Simulation summary

formula & symmetry & theory & remark & energy of mixing ΔE_mix (reference states: Fe2P2O7 and Zn2P2O7, both in space group C2/m) [meV/atom] \\
\hline
triclinic FeO7P2Zn & No. 1 & GGA-PBEsol & doubtful: the cell and its end members may not have kept one structure & 4.932 \\